DFT results

Task: estimate the PET-OMat-S (machine-learned potential) result for indium replacing antimony in PtSr2NSb [P4/mmm] (on 1 of 6 sublattice sites).
Answer: energy of substitution 0.94 eV